DFT results

a-InGaZnO4 (cooling rate 270 K/ps), O atom (bonded to 2 Ga and 1 Zn; 3.43 Å from the defect) at interstitial H (charge -1; as a hydroxyl; nearest metals Zn at 2.4 Å, Zn at 2.5 Å, In at 2.7 Å, In at 2.8 Å and Ga at 3.2 Å) / DFT-r2SCAN (remark: not checked against measurements; a learned potential made the glass; metals trap two of the electrons, and in HSE06 such forms are almost never as stable as charge +1; without the cell's charged background, about 0.2 eV higher per unit of positive charge; with the core hole its sign may differ) / O 1s binding energy shift without final-state effects, relative to the O average in the defect-free film 0.04 eV / initial-state O 1s core-level binding energy shift relative to the same atom in the defect-free structure 0.02 eV
amorphous SiO2 surface with an OH density of 4.1 nm⁻², reaction C5H9O2* + H2 → tBuCOOH + H* at a full inhibitor layer of pivalic acid (bound by tBuCOOH + OH* → C5H9O2* + H2O; 2.8 per nm²), 1.45 nm² supercell / optB88-vdW//r²SCAN+rVV10 (remark: r2SCAN+rVV10 missed its lab check on layers' densities and losses; one patch of a glass that a learned potential made; the slab has a lower form) / barrier height measured from the adsorbed state 1.89 eV / energy of the transition state with respect to the separated reactants 1.71 eV / final-state energy with products adsorbed, relative to reactants at infinite separation 0.49 eV / overall reaction energy, separated reactants to separated products 1.27 eV / product desorption energy 0.79 eV